Calculated properties

SrAu2Ge2 (I4/mmm) / r²SCAN (remark: doubtful) / ωp ∥ c: 4.234 eV
BaScSb (P4/nmm) / GGA-PBEsol (remark: doubtful) / ωp ∥ c: 1.561 eV